{"compound": "wurtzite GaN", "space_group": "P63mc", "system": "Mn on Ga's site next to a vacancy of Ga, charge +2, spin 5/2, about Cs symmetry", "method": "r²SCAN on HSE06 geometries", "remark": "a state with opposed spins is lower; the ground state is unsure", "net spin on all the Ga atoms [electrons]": 0.07, "net spin on all the Mn atoms [electrons]": 1.96, "net spin on all the N atoms [electrons]": 2.97}